compound & system & method & remark & result \\
\hline
a-SiO$_{2}$ (4.1 OH/nm²) & reaction Mo(CO)6 → Mo(CO)5* + CO at a full inhibitor layer of acetic acid (bound by AcOH + OH* → C2H3O2* + H2O; 3.4 per nm²), cell footprint 1.45 nm² & r2SCAN+rVV10 & not checked against measurements; one patch of a glass that a learned potential made; the slab has a lower form & E$_{TS}$ − E(separated reactants) 0.75 eV; energy barrier with respect to the adsorbed state 1.45 eV; ΔE$_{TS}$, inhibited minus uninhibited surface, each at its best site 0.38 eV; reaction energy with the products still adsorbed, referenced to the separated reactants 0.39 eV; reaction energy including product desorption, relative to the separated reactants 0.63 eV \\
a-InGaZnO$_{4}$ at a low density of 4.75 g/cm³ & In atom (bonded to 5 O at 2.07 to 2.19 Å), defect-free, melt-quenched sample 3 & LAK on r2SCAN geometries & such values missed their lab check, which had only other elements; a learned potential made the glass & ¹¹⁵In quadrupolar coupling constant C_Q 226 MHz \\
reaction Ru(chd)(CO)* → Ru(chd)* + CO* on Ru(10-15) & chd: 1,3-cyclohexadiene & r2SCAN+rVV10//rev-vdW-DF2 & this method puts whole depositions too far uphill & reaction energy E$_{rxn}$, non-interacting separate adsorbates -0.43 eV \\
Cl-terminated monoclinic HfO$_{2}$($\bar{1}$11) (2.3 terminal and 6.9 bridging Cl nm⁻²) & reaction Cl* + SiMe3(NMe2) → NMe2* + SiMe3Cl (SiMe3(NMe2) = (dimethylamino)trimethylsilane), 1.31 nm² supercell, gas pressure 10 Pa & transition-state theory on HSE06-D3(BJ)//r2SCAN+rVV10 & r2SCAN+rVV10 missed its lab check on sticking probabilities; includes the strain of a crowded layer & lg(r$_{net}$ / s⁻¹) per site, competing pathways excluded, T = 150 °C -34.2; lg(r$_{net}$ / s⁻¹) per site, competing pathways excluded, T = 250 °C -28.3; lg(r$_{net}$ / s⁻¹) per site, competing pathways excluded, T = 350 °C -24.3; lg(r$_{net}$ / s⁻¹) per site, competing pathways excluded, T = 450 °C -21.4 \\